DFT results

YMn2GeSi (I4mm, #107) was studied in r²SCAN, where its E_f equals -0.60 eV/atom.
Within r2SCAN+rVV10, ordered BeSe0.5S0.5 (P-4m2, #115) is found to have a modulus of rigidity (G) of 63 GPa and a Young modulus of 154 GPa.
dolomite-type MgSn(BO3)2 was studied in derived from a search for surface states (r2SCAN) (remark: may differ on a face or cut of like energy), where its semi-local surface gap normalised to the bulk value, Eg,surf/Eg,bulk equals 66 %.
Hf15PtC8N8 (P1) was studied in PBEsol, where its net magnetization equals 0.00 μ_B/atom.
P on S's site in monoclinic Cu2SiS3 (Cc) was studied in the study of a defect (r2SCAN, along one configuration coordinate), where its width of the acceptor-related luminescence band at room temperature equals 0.19 eV.
The (100) surface of Mg2Cd3TeS4 (I-4m2) was studied in r2SCAN+rVV10, where its electron affinity at the semilocal level equals 4.14 eV and its semilocal ionisation potential IP = E_vac − EV equals 5.48 eV.
Within r²SCAN, Y2CoNi5 (01-18) (R3m, #160) is found to have a γ_surf of 1.83 J/m².
Ar at an interstitial site in MgZrO3 (R3c, #161) was studied in the study of a defect (r2SCAN, against HSE06's band edges), where its formation energy of the defect with the Fermi level at mid-gap, under growth conditions that favour it equals 6.62 eV and its interstitial formation energy at mid-gap (elemental reference) equals 6.62 eV.
Within r²SCAN, Gd16Bi15SbO48 (R3, #146) is found to have an E_f of -2.45 eV/atom.
Within r2SCAN+rVV10, Hf2TiSe4 (20-1) (C2/m, #12) is found to have a γ_surf of 0.58 J/m².
Within r2SCAN+rVV10, Y3C (Immm, #71) is found to have a largest site-resolved magnetic moment of 0.21 Bohr magnetons, a net magnetization of 0.00 T, an abs(P(EF)) of 0.00 % and a lowest energy among non-FM spin configurations, referenced to FM of -37 meV per magnetic atom.
A neutral Mg vacancy in Mg4Te3Se (P-4m2) was studied in r2SCAN+rVV10, where its change in net magnetic moment per vacancy equals 2 Bohr magnetons.